Simulation summary

| formula | system | theory | remark | excess normal force per unit width per face along the 7.11 Å cell edge (positive in tension) [N/m] | excess in-plane normal force per unit width per face perpendicular to the 7.11 Å cell edge (positive in tension) [N/m] | excess shear stress per face along the 7.11 Å cell edge (absolute value) [N/m] |
|---|---|---|---|---|---|---|
| unsupported 2-cation-layer (111) slab cleaved from ferroelectric o-HfO₂ (Pca21) | polar c axis, 4 O replaced with F (2 F per O) on each face of a 45 Å² surface cell | r2SCAN+rVV10 | not checked against measurements; includes the effect of the field from its faces' net charge; it may have no barrier to the lower form; only metastable | -2.51 | -1.20 | 0.39 |